Task: estimate the PBEsol result for neutral Li_Ta in ferroelectric LiTaO3 (relative to the pure elements, supercell of 40 atoms) (remark: doubtful: it includes the strain energy of another functional's geometry).
Answer: energy of formation 14.10 eV

Task: estimate the PBEsol result for neutral Va_Si (site 2 of 2) in NbSi2C3 (space group P3m1) (relative to the pure elements, supercell of 24 atoms).
Answer: energy of formation 5.31 eV

Task: estimate the PBE result for neutral O_i in MoSiC2 (space group R3m) (relative to the pure elements, supercell of 28 atoms).
Answer: energy of formation -0.15 eV

Task: estimate the vdW-DF-cx result for a neutral Cd interstitial in CdAs2 (space group I4122) (24-atom cell, As-rich) (remark: doubtful: it includes the strain energy of another functional's geometry).
Answer: energy of formation 0.92 eV

Q: What does r2SCAN+SOC give for a neutral C vacancy (site 2 of 3) in ZrTa4C5 (space group R-3m) (40-atom cell, from the pure elements) (remark: doubtful: it includes the strain energy of another functional's geometry)?
A: The energy of formation is 1.34 eV.

Q: What does PBEsol give for a neutral Ag vacancy in CaAg (space group Cmcm) (24-atom cell, Ca-rich)?
A: The energy of formation is 0.37 eV.

Task: estimate the PBEsol result for neutral O_i in BAs (space group I-4m2) (-0.8% biaxial (001) strain, 32-atom supercell, B-rich conditions) (remark: doubtful: it includes the strain energy of another functional's geometry).
Answer: energy of formation -0.40 eV

Q: What does PBE give for neutral Va_O (2-fold site) in InSi2TaO8 (space group I-4m2) (relative to the pure elements, supercell of 36 atoms)?
A: The energy of formation is 5.47 eV.

Task: estimate the PBE result for a neutral As-on-Si antisite in Si3As4 (space group P-43m) (28-atom cell, Si-rich) (remark: doubtful: it includes the strain energy of another functional's geometry).
Answer: energy of formation 0.76 eV

Q: What does LDA give for a neutral O vacancy (2-fold site) in MgV2O6 (space group C2/m) (27-atom cell, from the pure elements) (remark: doubtful: it includes the strain energy of another functional's geometry)?
A: The energy of formation is 4.93 eV.

Q: What does r2SCAN give for neutral Al_In in ordered In0.5GaAl0.5O3 (space group R3) (relative to the pure elements, supercell of 40 atoms)?
A: The energy of formation is -3.39 eV.

Q: What does PBE give for neutral Ga_i in ordered Sc0.25Ga0.5Al0.25N (space group P-42m) (relative to the pure elements, supercell of 32 atoms)?
A: The energy of formation is 5.46 eV.

Task: estimate the MACE-MPA-0 (machine-learned potential) result for neutral Fe_B in Fe2B (space group I4/mcm) (supercell size: 24 atoms, chemical potential limit: Fe-rich).
Answer: energy of formation 1.58 eV

Task: estimate the MACE-MPA-0 (machine-learned potential) result for neutral Zn_Mn in MnZnS2 (space group Cm) (relative to the pure elements, supercell of 32 atoms).
Answer: energy of formation -0.62 eV

Q: What does PET-OMAD-S (machine-learned potential) give for neutral Va_Ge (next to 6 Ge) in Ge5As3 (space group Pm-3m) (supercell size: 32 atoms, chemical potential limit: Ge-rich)?
A: The energy of formation is 0.73 eV.

Task: estimate the LAK result for a neutral I vacancy in LiPbOI (space group C2/m) (24-atom cell, from the pure elements) (remark: doubtful: it includes the strain energy of another functional's geometry).
Answer: energy of formation 3.36 eV

Task: estimate the r2SCAN+D3(BJ) result for a neutral S vacancy (site 3 of 4) in Mo3WS8 (space group Imm2) (24-atom cell, from the pure elements).
Answer: energy of formation 3.45 eV

Task: estimate the PBEsol result for neutral Ti_Te (next to 3 Hf) in ordered Hf0.5Ti0.5Te2 (space group P-3m1) (relative to the pure elements, supercell of 24 atoms) (remark: doubtful: it includes the strain energy of another functional's geometry).
Answer: energy of formation 3.41 eV

Task: estimate the TPSS result for neutral B_i in rock-salt HfC (supercell size: 32 atoms, chemical potential limit: Hf-rich) (remark: doubtful: it includes the strain energy of another functional's geometry).
Answer: energy of formation 2.72 eV

Q: What does PBE give for neutral Va_S (site 1 of 5) in Cd6S5Se (space group P3m1) (relative to the pure elements, supercell of 36 atoms) (remark: doubtful: it includes the strain energy of another functional's geometry)?
A: The energy of formation is 2.04 eV.

Q: What does r2SCAN give for neutral H_i in ordered Ge0.3Si0.7 (space group P1) (supercell size: 30 atoms, chemical potential limit: Ge-rich) (remark: doubtful: it includes the strain energy of another functional's geometry)?
A: The energy of formation is 1.61 eV.

Task: estimate the PBE result for neutral Va_N (site 1 of 3) in ZrTiNbN3 (space group Imm2) (relative to the pure elements, supercell of 30 atoms).
Answer: energy of formation 2.39 eV

Task: estimate the r2SCAN result for neutral Va_Nb (6-fold site) in Zr2Nb3SiCN3 (space group Cm) (relative to the pure elements, supercell of 30 atoms).
Answer: energy of formation 1.73 eV

Task: estimate the PBEsol result for neutral O_i in Hf2ZrCN2 (space group P-3m1) (relative to the pure elements, supercell of 24 atoms).
Answer: energy of formation -0.41 eV